When unstrained BaO (phase not stated) is measured, the electron mass is 0.59 m_e (600 K, Hall mobility). NiAs-type BaO (-3% biaxial strain in the (10-10) plane) was studied in AM05, where its effective mass of electrons equals 0.53 mₑ. AlGaCaSe$_3$Te in P1 was studied in hybrid DFT (HSE06), where its effective mass of electrons equals 0.34 mₑ. LaSn2TaO6 in Fm-3m was studied in DFT (LDA), where its effective mass of electrons equals 0.26 mₑ. Within rev-vdW-DF2, WMo3S6Se2 in Imm2 (+5.4% shear strain between [001] and [100]) (remark: doubtful) is found to have an effective mass of electrons of 0.68 mₑ. Within DFT (r2SCAN), r-BN in R3m is found to have an effective mass of electrons of 0.50 mₑ. Cs2SiF6 in Fm-3m was studied in TM, where its effective mass of electrons equals 0.52 mₑ. CO2 in C2/m was studied in DFT (PBEsol) (remark: doubtful), where its effective mass of electrons equals 1.37 mₑ. Within DFT (PBEsol), AlGaN2 in P3m1 (-1.2% uniaxial strain along [11-20]) is found to have an effective mass of electrons of 0.24 mₑ. Within mTASK, tetragonal BiOBr in P4/nmm (-3% biaxial strain in the (001) plane) is found to have an effective mass of electrons of 0.38 mₑ. Within DFT (r2SCAN), C16H16N2Te4 in P-1 is found to have an effective mass of electrons of 1.09 mₑ. Within DFT (PBEsol), TaK$_3$Se$_3$Te in Cmc2$_1$ is found to have an effective mass of electrons of 1.04 mₑ. Within DFT (r2SCAN), Mg2BiSbN4 in Pmn21 is found to have an effective mass of electrons of 0.59 mₑ. Be$_4$Mg$_2$Se$_3$Te$_3$ in P3m1 (on the lattice of Cd2Be4Se3Te3) was studied in DFT (r2SCAN) (remark: doubtful: two programs disagree under PBEsol), where its effective mass of electrons equals 0.25 mₑ. CTe$_2$ in R$\bar{3}$m was studied in HSE06+D3 (remark: doubtful), where its effective mass of electrons equals 0.87 mₑ. cytosine monohydrate (C$_4$H$_7$N$_3$O$_2$) was studied in DFT (LDA) (remark: doubtful), where its effective mass of electrons equals 7.78 mₑ. GeH$_3$Br in Cmc2$_1$ was studied in r2SCAN-L, where its effective mass of electrons equals 0.58 mₑ. KNaBeGeCl6 in R3 was studied in DFT (PBEsol), where its effective mass of electrons equals 1.16 mₑ. Within DFT (r2SCAN), KSbF$_6$ in R$\bar{3}$ is found to have an effective mass of electrons of 0.85 mₑ. Within DFT (PBEsol), high-pressure clinoenstatite (MgSiO3) in C2/c (+3.6% shear strain between [001] and [010]) is found to have an effective mass of electrons of 0.41 mₑ. PbB$_2$O$_3$F$_2$ in P31m was studied in SCAN+rVV10, where its effective mass of electrons equals 0.98 mₑ. InO in Immm was studied in r2SCAN-L, where its effective mass of electrons equals 0.13 mₑ. C$_6$F$_4$I$_2$ in P2$_1$/c (+1% biaxial strain in the (001) plane) was studied in rVV10, where its effective mass of electrons equals 0.63 mₑ. Zn$_5$Mg$_2$O$_7$ in Imm2 (Imm2 order with 29% unlike pairs) was studied in DFT (r2SCAN), where its effective mass of electrons equals 0.26 mₑ. CdLi$_2$Te$_2$ in P2$_1$/m was studied in r2SCAN+rVV10 (remark: doubtful: the result may have an error that comes from the set-up or the analysis), where its effective mass of electrons equals 0.34 mₑ. Within DFT (PBEsol), ZrHfO$_4$ in Pc is found to have an effective mass of electrons of 1.89 mₑ. Within DFT (r2SCAN), a sheet of SnMgSSe (+0.75% biaxial strain in its plane) is found to have an effective mass of electrons of 0.22 mₑ. MgSiN$_2$ in Cm was studied in DFT (PBEsol) (remark: doubtful), where its effective mass of electrons equals 0.49 mₑ. C$_5$H$_5$NO$_3$S in P2$_1$/c (at 4 GPa) was studied in TASK, where its effective mass of electrons equals 1.82 mₑ. F in Fmmm (at 6 GPa) was studied in HSE06+D3, where its effective mass of electrons equals 1.13 mₑ. AlYCO in R$\bar{3}$m (-1.6% uniaxial strain along [11-20]) was studied in vdW-DF-C09 (remark: doubtful), where its effective mass of electrons equals 0.36 mₑ. Within hybrid DFT (HSE06), HgMg$_3$S$_3$Se in Amm2 (on the lattice of Cd3HgS3Se) is found to have an effective mass of electrons of 0.20 mₑ. Within vdW-DF2, CsCl-type CsBr in Pm-3m (-2.4% biaxial strain in the (110) plane, other dimensions held) is found to have an effective mass of electrons of 0.31 mₑ.